{"formula": "otherwise H-covered Ge(110)", "case": "reaction GeCl2(g) → GeCl2* (addition to dangling bonds; the Ge atom bridges the two sites) at two bonded surface atoms (bare Ge and bare Ge), 1.36 nm² cell", "xc": "r2SCAN+rVV10", "product r(Ge–Ge), min of 2 new bonds [angstrom]": 2.48, "d_Ge–Ge in the final state (FS), longer of two bonds formed [angstrom]": 2.48}